{"formula": "ordered Mo0.5W0.5O3", "sg": "No. 85", "xc": "DD-r²SCANH", "theoretical band gap [eV]": 1.99}
{"formula": "Hf2Nb2CN", "sg": "No. 65", "case": "in the unit cell of Hf2Zr2CN", "xc": "DFT-r2SCAN", "density of states within about 0.2 eV of the Fermi level [states/eV per atom]": 0.524, "Drude plasma energy (mean over directions) [eV]": 3.824, "resistivity times mean free path, ρλ (mean over directions) [10⁻¹⁶ Ω m²]": 14.56}
{"formula": "Al2ZrO5", "sg": "No. 63", "xc": "WC", "remark": "doubtful: it includes the strain energy of another functional's geometry", "formation energy [eV/atom]": -3.16}
{"formula": "Ta2GaB", "sg": "No. 160", "case": "in the unit cell of Ta2GaC", "xc": "DFT-HSE06", "theoretical band gap [eV]": 0.00}